DFT results

Q: What does WC give for trigonal Ga₃AlP₄ (P3m1, trigonal) (uniaxial strain ε = -2% along [0001])?
A: The directionally averaged hole effective mass (harmonic mean) is 0.269 m_0.